Computed values

bixbyite In2O3 in Ia-3, C on O's site next to F on O's site, charge 0, spin 1/2, about C1 symmetry, nucleus: In with 1 C at 2.11 Å and 4 O at 2.14 to 2.28 Å, 2.11 Å from the atom with the most spin
functional: DD-PBE0 on HSE06 geometries
remark: this charge is never the stable one; the isotropic part lacks core polarization
A<sub>iso</sub>(¹¹⁵In): -245 MHz
axial component of the ¹¹⁵In hyperfine tensor, (A∥ − a<sub>iso</sub>)/2: 9.96 MHz

indium phosphide, pair made of substitutional N on the P site and P on the In site, charge +1, spin 1/2, about C3v symmetry, nucleus: In with 4 P at 2.54 to 2.61 Å, 7.05 Å from the atom with the most spin, mean of 3 alike
functional: PBEsol on HSE06 geometries
remark: this charge is never the stable one; the isotropic part lacks core polarization
A<sub>iso</sub>(¹¹⁵In): 17.2 MHz
axial component of the ¹¹⁵In hyperfine tensor, (A∥ − a<sub>iso</sub>)/2: 3.61 MHz

gallium nitride, pair made of substitutional Ca on the Ga site and substitutional In on the Ga site, charge +1, spin 1, about Cs symmetry, nucleus: In with 4 N at 2.08 to 2.12 Å, part of the defect, 4.83 Å from the atom with the most spin
functional: r2SCAN on HSE06 geometries
remark: the isotropic part lacks core polarization
A<sub>iso</sub>(¹¹⁵In): -12.9 MHz
axial component of the ¹¹⁵In hyperfine tensor, (A∥ − a<sub>iso</sub>)/2: 0.72 MHz